Calculated properties

Crystal & Space group & Case & Theory & Nearest-neighbor distance of Sc in the bulk [Å] & Löwdin partial charge of Sc in bulk material [e] \\
\hline
W & #229 & W-site Sc at an edge dislocation with b ∥ ⟨100⟩, b = ⟨100⟩, ξ ∥ ⟨011⟩, (011) glide plane, defect repeated periodically every 8.9 Å along the line & DFT (PBEsol) & 2.77 & 0.16 \\